Computed values

orthorhombic Au2SnS2Se (space group Cmc2_1, no. 36) by BEEF-vdW (remark: doubtful: it relaxed to a cell whose proportions differ from the given one's by over 8%) → formation energy from the elements -0.23 eV atom⁻¹
CdAlNO (space group Pmc21) by GGA-PBEsol → harmonic average of the effective mass of holes over crystal directions 1.053 mₑ
rhombohedral NaCdF3 (space group R3c, no. 161) by PET-MAD-S 1.6 (machine-learned potential) → formation energy from the elements -2.68 eV atom⁻¹
monoclinic C2H12Ga2N2 (space group P2_1/c, no. 14) by HSE06+D3(BJ) → calculated band gap Eg 6.03 eV